Simulation summary

Task: estimate the DFT-r2SCAN result for Mg2NF (space group I41/amd).
Answer: G-modulus 79 GPa and Young's modulus E 192 GPa